Computed values

With PBEsol, we obtain for a neutral native P interstitial (P(i)) in In2Ga3P4As (Imm2) (30 atoms per supercell, pure elements as reference) a defect formation energy of 2.59 eV.